DFT results

DFT (PBEsol) gives PbSn4Se5 [R-3m] an elastic modulus C$_{44}$ of 50.67 GPa, a ν$_H$ of 0.259, a longitudinal sound speed in the polycrystalline material of 3.823 km/s, a transverse wave speed c$_T$ in a polycrystalline solid of 2.182 km/s and a Debye characteristic temperature from elastic data of 241.5 K.

DFT (PBEsol) gives Na$_2$PdClBr$_3$ [Amm2] (remark: doubtful) a hole conductivity effective mass (directional harmonic mean) of 1.962 m0.

PET-OMat-S (machine-learned potential) gives Mg3Zn2Se2Te3 [R3m] a bulk modulus B of 40 GPa.

PET-OMAD-S (machine-learned potential) predicts that Sc$_3$Zr [P4/mmm] has an isotropic shear modulus μ (Hill approximation) of 25.37 GPa, a modulus of elasticity (Hill average) of 66.35 GPa, an elastic modulus C$_{11}$ of 100.4 GPa, an elastic modulus C$_{12}$ of 25.24 GPa, an elastic modulus C$_{13}$ of 45.97 GPa and an elastic modulus C$_{33}$ of 82.09 GPa.